Simulation summary

Within MACE-MPA-0 (machine-learned potential), LaSbO2Te (No. 107) is found to have a cell volume per atom of 20.6 Å^3/atom.

Within DFT (LDA), the ordered GaP0.5Sb0.5 (11-20) surface (No. 156) (6.1 Å thick) (remark: doubtful: it includes the strain energy of another functional's geometry) is found to have a surface energy of 0.62 J/m^2.

Vanadium-site Sn in TiVMo6 (No. 123) (sublattice concentration 1/4) was studied in MS1 (remark: doubtful: it includes the strain energy of another functional's geometry), where its energy of substitution equals 1.32 eV.

Within DFT-HSE06, TaNi5 (No. 12) (remark: doubtful: it includes the strain energy of another functional's geometry) is found to have an enthalpy of formation of -0.12 eV atom⁻¹.

CrAl (No. 62) was studied in DFT (LDA), where its magnetic moment equals 0.00 μB/atom.

Within optB88-vdW, the WIrCo2 (110) surface (No. 63) (9.1 Å thick) is found to have a work function Φ of 4.75 eV.

Within optB88-vdW, Zr2Ti4CrN7 (No. 139) (remark: not the ground state) is found to have an average DOS within approximately ±0.4 eV of the Fermi level of 0.433 states/eV per atom, a spin polarisation in the vicinity of the Fermi level of -2.28 % and a largest single-site spin moment (m_max) of 2.308 μB.

enargite-type Cu3SbS4 was studied in BEEF-vdW (remark: doubtful: the average over energy may be far from the value at the Fermi level itself, and can even change the other way), where its average DOS within approximately ±0.4 eV of the Fermi level equals 0.261 states/eV per atom.

The (11-20) surface of ZnMoF6 (R-3) (10.4 Å film) was studied in DFT-r2SCAN, where its mean nearest-neighbor separation equals 1.925 Å, its vertical distance between the film's topmost and bottommost nuclei equals 9.697 Å and its min. internuclear distance equals 1.863 Å.

A (100) slab of NbPt3 (~9 Å thick, outermost Pt replaced by Ni) was studied in DFT-PBEsol, where its work function Φ equals 4.57 eV.

Within DFT-PBEsol, the (110) surface of LiHTe (Pmc21) (11.2 Å film) is found to have a surface energy of 0.16 J/m^2.

Experimentally, ZnS (P63mc) has a band gap of 3.91 eV (2H, 2 K, gap at Gamma). Within DFT (LDA), wurtzite ZnS (No. 186) is found to have a computed maximum gap around the Fermi energy of 2.221 eV and a computed energy separation between the highest filled and lowest empty states of 2.221 eV.